Computed values

interstitial O atom in the vicinity of the a-HfO$_{2}$/a-Al$_{2}$O$_{3}$ interface, 3.2 Å into the amorphous HfO2 from interface 2, bonded to 1 Al + 1 Hf + 1 O at charge +2, bonded to 1 Al + 2 Hf at charge -2
functional: HISS
remark: one site in one model; the glass itself may hold the carrier; includes a wider rearrangement of the stack; not converged with the cell's size; its depth differs with its charge; the same calculation in HSE06 missed its lab check
transition level above valence band of amorphous HfO2 (+2/+1): 0.97 eV

near-interface Si_Hf in an a-HfO$_{2}$/a-SiO$_{2}$ stack, 0.3 Å into the amorphous HfO2 from interface 2, at a site bonded to 7 O
functional: HSE06 hybrid DFT
remark: one site in one model; the glass itself may hold the carrier; not converged with the cell's size; this method missed its lab check
transition level above valence band of amorphous HfO2 (0/-2): 4.96 eV
transition level below conduction band of amorphous HfO2 (0/-2): 0.59 eV
transition level above valence band of amorphous SiO2 (0/-2): 5.43 eV
transition level below conduction band of amorphous SiO2 (0/-2): 2.04 eV